When Ba2Mn2FeCoP4 (C222) is calculated with hybrid DFT (HSE06) (remark: doubtful: the cells may be in different spin or electronic states, so their differences needn't come from the stated change), the D(E) averaged from about 0.4 eV below to about 0.4 eV above E_F is 0.400 states/eV per atom, the highest phonon frequency at q = 0 for the cell used in the calculation is 446.6 1/cm and the BaMnCoP₂–BaMnFeP₂ mixing energy (I-4m2 endmembers as reference) is 280.0 meV per atom. We ran DFT (PBEsol) on CuAg₂ (Fmmm) (remark: doubtful: the cells may differ in a second way, such as a distortion that only some of them made, so their differences needn't come from the stated change) and found that its D(E) averaged from about 0.4 eV below to about 0.4 eV above E_F is 0.275 states/eV per atom and its highest phonon frequency at q = 0 for the cell used in the calculation is 196.9 1/cm. We ran r2SCAN-L on V3Si2Ge4 (C2) and found that its D(E) averaged from about 0.4 eV below to about 0.4 eV above E_F is 0.496 states/eV per atom and its VGe₂–VSi₂ mixing energy (P6222 endmembers as reference) is 31.25 meV per atom. We ran hybrid DFT (HSE06) on FeNi₂CuN (P4/mmm) and found that its D(E) averaged from about 0.4 eV below to about 0.4 eV above E_F is 0.143 states/eV per atom, its DOS spin polarization near E_F is -40.96 % and its maximum atom-resolved spin moment is 3.008 μ_B.